Crystal  Symmetry  Theory  Remark  E_f [eV per atom]  measured
2H-tungsten diselenide  P6_3/mmc, no. 194  WC  doubtful: it includes the strain energy of another functional's geometry  -0.59  formation enthalpy -185.5 kJ/mol (powder, 298.15 K, fluorine combustion calorimetry)
Al3InC3  P-6m2, no. 187  PW91  doubtful: it includes the strain energy of another functional's geometry  0.28  -
LaYSc2O6  Pm  PBE  -  -3.43  -
SnPbO2S  P4/mmm, no. 123  SevenNet-0 (machine-learned potential)  -  -0.86  -
Fe2Sr3O5Cl2  I4/mmm, no. 139  PBE+D3(BJ)  -  -2.25  -
ZrSi5Ge6  P3m1, no. 156  MS2  doubtful: it includes the strain energy of another functional's geometry  0.14  -
ordered Ta0.5Nb0.5P  P-6m2, no. 187  PBE  -  -0.71  -
BiSbSe3  Pnma, no. 62  MACE-MPA-0 (machine-learned potential)  -  -0.33  -